Calculated properties

Q: What does r²SCAN give for a chlorine-on-arsenic substitution (Cl(As)) in Ga7AlAs8 (F-43m, No. 216) (ordered alloy, 16e Wyckoff site, 4-fold Ga coordination, average bond length 2.46 Å)?
A: The Q_Bader(Cl), q = +2 is -0.67 e and the Q_Bader(Cl), q = 0 is -0.70 e.